Calculated properties

Compound; Space group; Case; Functional; Remark; Stretching force constant between C and P (the nearest P) [eV/Å²]; Stretching force constant between C and In (the nearest In) [eV/Å²]; Stretching force constant between C and In (the 2nd nearest In) [eV/Å²]
zinc-blende InP; F-43m; interstitial C, neutral, 2 unpaired electrons; HSE; rough, as an atom is too loosely held to be harmonic; 26.1; 9.1; 7.8